Y2SiC2N6 [No. 12]
functional: r2SCAN meta-GGA
mean interatomic distance between carbon and its 2 nearest neighbouring atoms: 1.230 angstrom
mean interatomic distance between silicon and its 2 nearest neighbouring atoms: 1.572 angstrom